First-principles data

With PBEsol, we obtain for C_i diffusion in B31 NiSi (path: the lowest for long-range travel along one line) (remark: a rival form or path lies close; it may have changed its form; not checked against measurements) a diffusion barrier at +2% equibiaxial strain in the (001) plane of 0.923 eV.